Simulation summary

At the r2SCAN level, ordered Mg0.25Cd0.75S (P21/m, no. 11) shows an a of 6.617 angstrom, a b-axis lattice constant of 3.816 angstrom, a c-axis length of 12.67 angstrom, a D_calc of 5.165 g/cm3, a mean distance to the closest neighbouring atom of 2.675 angstrom and an angle β between the conventional lattice vectors a and c of 100.0 °.
According to r2SCAN, ordered Zr0.5Hf0.5O2 (R-3m, no. 166) has an a of 3.580 angstrom, a c-axis length of 17.54 angstrom, a D_calc of 8.541 g/cm3 and a mean distance to the closest neighbouring atom of 2.183 angstrom.